First-principles data

PtRh$_2$Nb in No. 123 by r2SCAN meta-GGA -> absorption cross section per unit volume of a small sphere in water from 400 to 700 nm 6.0 μm²/μm³, absorption cross section per unit volume of a small sphere in water from 700 to 1350 nm 2.4 μm²/μm³
Ta$_2$ZrB$_4$ in No. 71 by r2SCAN meta-GGA -> absorption cross section per unit volume of a small sphere in water from 400 to 700 nm 13 μm²/μm³, absorption cross section per unit volume of a small sphere in water from 700 to 1350 nm 4.8 μm²/μm³
Ti6C2O in P42/mnm by r2SCAN meta-GGA -> absorption cross section per unit volume of a small sphere in water from 400 to 700 nm 14 μm²/μm³, absorption cross section per unit volume of a small sphere in water from 700 to 1350 nm 6.2 μm²/μm³
PtFe$_2$V in No. 123 by r2SCAN meta-GGA -> absorption cross section per unit volume of a small sphere in water from 400 to 700 nm 8.7 μm²/μm³, absorption cross section per unit volume of a small sphere in water from 700 to 1350 nm 3.2 μm²/μm³
AuSi in Cmcm by r2SCAN meta-GGA -> absorption cross section per unit volume of a small sphere in water from 400 to 700 nm 8.4 μm²/μm³, absorption cross section per unit volume of a small sphere in water from 700 to 1350 nm 2.6 μm²/μm³
Mg6Ir3Zn in C2/m by r2SCAN meta-GGA -> absorption cross section per unit volume of a small sphere in water from 400 to 700 nm 17 μm²/μm³, absorption cross section per unit volume of a small sphere in water from 700 to 1350 nm 5.8 μm²/μm³
SrPt3As in I4mm by r2SCAN meta-GGA -> absorption cross section per unit volume of a small sphere in water from 400 to 700 nm 17 μm²/μm³, absorption cross section per unit volume of a small sphere in water from 700 to 1350 nm 5.3 μm²/μm³
AgIrLa$_2$Ge$_4$ in No. 38 by r2SCAN meta-GGA -> absorption cross section per unit volume of a small sphere in water from 400 to 700 nm 16 μm²/μm³, absorption cross section per unit volume of a small sphere in water from 700 to 1350 nm 5.8 μm²/μm³
W$_4$VSi$_{10}$ in No. 139 by r2SCAN meta-GGA -> absorption cross section per unit volume of a small sphere in water from 400 to 700 nm 4.2 μm²/μm³, absorption cross section per unit volume of a small sphere in water from 700 to 1350 nm 2.4 μm²/μm³
BiYLaTe in No. 160 by r2SCAN+rVV10 -> absorption cross section per unit volume of a small sphere in water from 400 to 700 nm 11 μm²/μm³, absorption cross section per unit volume of a small sphere in water from 700 to 1350 nm 14 μm²/μm³
Au3In3Sb in R-3 by r2SCAN meta-GGA -> absorption cross section per unit volume of a small sphere in water from 400 to 700 nm 12 μm²/μm³, absorption cross section per unit volume of a small sphere in water from 700 to 1350 nm 2.1 μm²/μm³
Pt$_2$MgBa$_2$ in No. 71 by r2SCAN meta-GGA -> absorption cross section per unit volume of a small sphere in water from 400 to 700 nm 22 μm²/μm³, absorption cross section per unit volume of a small sphere in water from 700 to 1350 nm 8.1 μm²/μm³
Mg3Ga8 in Immm by r2SCAN meta-GGA -> absorption cross section per unit volume of a small sphere in water from 400 to 700 nm 9.2 μm²/μm³, absorption cross section per unit volume of a small sphere in water from 700 to 1350 nm 4.0 μm²/μm³
TaLaAsO in No. 129 by r2SCAN meta-GGA -> absorption cross section per unit volume of a small sphere in water from 400 to 700 nm 7.9 μm²/μm³, absorption cross section per unit volume of a small sphere in water from 700 to 1350 nm 6.3 μm²/μm³
marcasite-type nickel diarsenide by r2SCAN meta-GGA -> absorption cross section per unit volume of a small sphere in water from 400 to 700 nm 8.9 μm²/μm³, absorption cross section per unit volume of a small sphere in water from 700 to 1350 nm 3.6 μm²/μm³
D023 zirconium trialuminide in No. 139 by r2SCAN meta-GGA -> absorption cross section per unit volume of a small sphere in water from 400 to 700 nm 11 μm²/μm³, absorption cross section per unit volume of a small sphere in water from 700 to 1350 nm 4.1 μm²/μm³